Simulation summary

At the hybrid DFT (HSE06) level, an As-for-P substitution (As_P) in monoclinic Y₄PSe₂S in #10 (site fraction 1/4) shows a substitution energy of 0.36 eV.

According to hybrid DFT (HSE06), monoclinic Ba₂HfSe₄ in #11 has a volume of 33.8 Å³/atom.

At the hybrid DFT (HSE06) level, cubic Ta₁₂Sn₃Au in #202 shows a volume of 18.3 Å³/atom.

According to DFT (r2SCAN), orthorhombic ordered BaPt₂As₀.₂₅P₀.₇₅ in #21 has a volume of 26.5 Å³/atom.

At the HSEsol+SOC level, the trigonal Ta₃TiC₂Sn₂ (112̄0) surface in #156 (film thickness 4.8 Å) shows a theoretical band gap of 0.00 eV.

According to DFT-PBEsol, the rhombohedral CuInSn (112̄0) surface in #166 (film thickness 4.5 Å) has a surface energy of 0.72 J/m2.

According to DFT-PBEsol, tetragonal HfVTa₄Si₄ in #83 has a density of states within about 0.4 eV of the Fermi level of 0.534 states/eV per atom and an energy of mixing from VTa2Si2 and HfTa2Si2 in the P4/mbm structure of 22.43 meV/atom.

According to r²SCAN+rVV10, the monoclinic lutetium pyrosilicate (010) surface in #14 (film thickness 5.3 Å) has an ionization energy of 6.72 eV.

At the DFT (r2SCAN) level, triclinic Ta₃As in #1 shows a density of states within about 0.4 eV of the Fermi level of 0.541 states/eV per atom.

According to DFT (r2SCAN), monoclinic Ba₂Cu₃AgO₄ in #12 has an onset of strong absorption (10 per μm) of 2.656 eV, a reflectance at 589 nm of 20.97 %, a refractive index at 589 nm of 2.688, an extinction coefficient at 589 nm of 0.056, a refractive index at 193 nm of 1.762 and an extinction coefficient at 193 nm of 1.166.

At the DFT (r2SCAN) level, a Cd-for-Ir substitution (Cd_Ir) in cubic Cs₂KIrF₆ in #225 (site fraction 1/4) (remark: doubtful: the run may have ended in a false, metastable or unconverged electronic or spin state) shows a largest spin moment on one atom of 0.206 μB.

According to hybrid DFT (HSE06), a thin (100)-oriented layer of Pb₂SnS₃ (≈8-Å-thick layer, film plane {110} in the underlying cubic frame, outermost Pb exchanged for Cd) has an electron affinity of 3.85 eV.

According to DFT-PBEsol, the rhombohedral ScCuOS (112̄0) surface in #166 (film thickness 7.2 Å) has a surface energy of 0.84 J/m2.

At the hybrid DFT (HSE06) level, tetragonal Ba₂PtZn₃Ga₄ in #115 shows a density of states within about 0.4 eV of the Fermi level of 0.407 states/eV per atom.

At the DFT-PBEsol level, the monoclinic InGaBP₃ (010) surface in #8 (film thickness 9.1 Å) shows an electron affinity of 4.33 eV.

At the r²SCAN+rVV10 level, As substituting for S in Ag2HgSnS2Se2 in Fmm2 (25% As) (remark: doubtful) shows a net spin moment of the cell of 0.000 μB and a largest spin moment on one atom of 0.000 μB.